formula; symmetry; case; functional; remark; result
intermetallic Pd5Ag3; Fmmm, No. 69; -; DFT (PBEsol); -; DOS within ~0.2 eV of EF 0.796 states/eV per atom
Sr3Zr2PbO9 (strontium zirconium lead oxide); P-3m1, No. 164; -; DFT (r2SCAN); doubtful; direction-averaged hole mass mh (harmonic mean) 1.262 m₀
SrMo15; R-3m; far pair; DFT (r2SCAN); doubtful; pair binding energy (negative = bound) 0.198 eV
IrSnS4 (iridium tin sulfide); C2/m, No. 12; ultrathin sheet, 2 layers; HSE12; -; E_vac − EF 6.96 eV
SnSeO5; C2/c, No. 15; -; hybrid DFT (HSE06); -; "unit-cell edge length a 7.057 angstrom; b 8.802 angstrom; lattice parameter c 7.192 angstrom; volumetric mass density 4.540 g/cc; nearest-neighbor distance averaged over all atoms 1.720 angstrom; ∠(a, c) of the conventional cell 114.6 degrees"
Zr2TiNbN4; P-6m2; (11-20) surface, 6.1 Å film; PET-MAD-S 1.6 (machine-learned potential); -; surface energy per unit area 2.62 J m⁻²
EuAuZn2Ge (europium gold zinc germanide); Fmm2, No. 42; -; PBEsol+SOC; -; "DOS within ~0.4 eV of EF 1.160 states/eV per atom; maximum spin magnetic moment on a single atom 6.438 μ_B; largest single-atom μ_orb (magnitude) 0.489 μ_B"
PbSn2S3; P-1; neutral Sn-on-Pb antisite, 36-atom cell, from the pure elements; DFT (LDA); doubtful: it includes the strain energy of another functional's geometry; ΔEf 0.02 eV